compound  theory  remark  result  lab value
Ge/GaAs interface, pseudomorphic on Ge(110)  HSE06+SOC  this method failed a lab check: barrier for electrons  conduction band step from Ge to GaAs 0.00791 eV  the interface of GaAs with Ge: conduction band offset 0.15 eV (in size, 298 K, current-voltage)
Si/Si0.625Ge0.375 on Si0.75Ge0.25(001)  HSE06+SOC  -  conduction band step from Si to Si0.625Ge0.375 0.284 eV; valence band step from Si0.625Ge0.375 to Si -0.269 eV; calculated energy gap of Si 0.961 eV; calculated energy gap of Si0.625Ge0.375 0.976 eV  -